At the HSE06 level, Ga substituting for Sn next to Sb substituting for Sn (Ga_{Sn}–Sb_{Sn}) in rutile SnO₂ (charge +1, spin 1/2, about Cs symmetry, nucleus: Sn with 6 O at 2.07 Å, 4.66 Å from the atom with the most spin) shows an atomic spin population (Voronoi partitioning) of -0.001 electrons.
At the r2SCAN level, Pca2₁ Hf₀.₅Zr₀.₅O₂ with 3.12% La on cation sites and 1.56% F on anion sites (stress-free boundary conditions, one quasirandom Zr₁₆Hf₁₅LaO₆₃F simulation cell, whole-cell polarization switching that swaps polar and spacer layers) (remark: the same calculation in r2SCAN+rVV10 missed its lab check; another path to the same state is lower; real films switch at far lower fields) shows an intrinsic coercive field for forward switching, from the steepest slope of the energy path of 11.8 MV/cm and an intrinsic coercive field for backward switching, from the steepest slope of the energy path of 10.0 MV/cm.